Calculated properties

We ran HSE06+D3(BJ) on Zr<sub>4</sub>S<sub>2</sub>Se<sub>5</sub>Te (#156) (-1% isotropic strain within the (0001) plane) and found that its density of states within about 0.4 eV of the Fermi level is 0.151 states/eV per atom.
When iridium aluminum oxide (IrAlO<sub>4</sub>) (#109) (P = 10 GPa) is calculated with GGA-PBEsol, the density of states within about 0.4 eV of the Fermi level is 0.309 states/eV per atom.
When Sc<sub>4</sub>Ni<sub>6</sub>SiGe (#164) (uniaxial [11-20] strain of -0.8%) is calculated with r²SCAN, the density of states within about 0.4 eV of the Fermi level is 0.557 states/eV per atom, the energy relative to the unstrained cell is 0.685 meV/atom and the uniaxial stress, positive in tension is -1.978 GPa.
We ran GGA-PBEsol on PdSnTeSe<sub>3</sub> (#4) (uniaxial [010] strain of -1%) and found that its density of states within about 0.4 eV of the Fermi level is 0.293 states/eV per atom, its energy relative to the unstrained cell is 0.207 meV/atom and its uniaxial stress, positive in tension is -0.492 GPa.